When Rb₃NaCu₂P₂ (Pm, No. 6) is calculated with r2SCAN+rVV10 shifted to the HSE06 gap, the refractive index for 589 nm light polarised at an angle of 35° to the a-axis is 2.57, the RI at 589 nm (50° from the c axis) is 3.06 and the n_b(589 nm) is 3.70. When YCoGe (Pnma, No. 62) is calculated with r2SCAN, the logarithmic derivative of the magnetic moment with respect to volume is 2.12 and the hydrostatic bulk modulus is 92.8 GPa. When Ba2ZnO3 (C2/c) is calculated with r2SCAN, the bulk modulus K is 83 GPa. We ran r2SCAN on Cr₂AgAu₉ (P4/mmm, No. 123) and found that its calculated band gap with SOC is 0.00 eV. When RbBe₂ScCl₈ (R-3, No. 148) is calculated with r2SCAN+rVV10, the average QTAIM atomic volume of Rb is 27.8 Å³, the average QTAIM atomic volume of Be is 1.8 Å³, the average QTAIM atomic volume of Sc is 9.7 Å³ and the average QTAIM atomic volume of Cl is 29.5 Å³. We ran r2SCAN on KLiSi2O5 (P21) and found that its average QTAIM atomic volume of K is 20.7 Å³, its average QTAIM atomic volume of Li is 3.0 Å³, its average QTAIM atomic volume of Si is 2.8 Å³ and its average QTAIM atomic volume of O is 17.7 Å³. We ran r2SCAN+rVV10 shifted to the HSE06 gap on NaDyTe₂ (R-3m, No. 166) and found that its refractive index in the long-wavelength limit is 2.60, its ε_∞ is 6.77, its refractive index at 589 nm is 2.90, its birefringence Δn at long wavelengths is 0.170, its birefringence value (Δn) at λ = 589 nm is 0.296 and its energy at which direct absorption first reaches 1 per micrometre is 2.98 eV. We ran r2SCAN on EuMgGe (Pnma, No. 62) and found that its average QTAIM atomic volume of Eu is 22.4 Å³, its average QTAIM atomic volume of Mg is 8.1 Å³ and its average QTAIM atomic volume of Ge is 42.4 Å³. We ran r2SCAN+SOC on FrAsCl₆ (C2/c, No. 15) and found that its spin-orbit-induced spin splitting in the valence band is 0.00 meV, its VB spin-splitting coefficient α is 0.00 eV Å, its spin splitting Δ_CB is 0.00 meV and its conduction-band spin-splitting coefficient α is 0.00 eV Å. We ran r2SCAN on Ca8Au2Al (C2/m) and found that its average QTAIM charge of Ca is 1.17 e, its average QTAIM charge of Au is -3.18 e and its average QTAIM charge of Al is -3.03 e. We ran r2SCAN+rVV10 on Ba(SCN)Cl·H₂O (Pnma, No. 62) and found that its single-crystal elastic constant C11 is 63.6 GPa, its single-crystal elastic constant C12 is 22.0 GPa, its single-crystal elastic constant C13 is 19.9 GPa, its single-crystal elastic constant C22 is 50.4 GPa, its single-crystal elastic constant C23 is 21.3 GPa and its single-crystal elastic constant C33 is 33.6 GPa. When TbAu₂Si₂ (I4/mmm, No. 139) is calculated with r2SCAN, the imaginary part of the dielectric constant due to interband transitions at 3 eV is 18 and the imaginary part of the dielectric constant due to interband transitions at 5 eV is 7.1. We ran r2SCAN on Cu3OF5 (P-1) and found that its average QTAIM charge of Cu is 1.47 e, its average QTAIM charge of O is -0.93 e and its average QTAIM charge of F is -0.69 e. We ran r2SCAN on ThRhGa (P-62m, No. 189) and found that its density of states at the Fermi energy including spin-orbit interaction is 0.58 per eV per atom. We ran r2SCAN+U on Ni2Te3O8 (C2/c) and found that its shear modulus of elasticity is 38.2 GPa, its Young's modulus is 93.7 GPa, its Poisson's coefficient ν is 0.23, its density is 5.64 g cm⁻³, its hydrostatic bulk modulus is 57.1 GPa and its universal anisotropy index A^U is 0.33. We ran r2SCAN on EuV₂O₆(IO₃) (Pbcm, No. 57) and found that its closest V–O contact distance is 1.64 Å, its closest I–O contact distance is 1.79 Å and its closest Eu–O contact distance is 2.35 Å.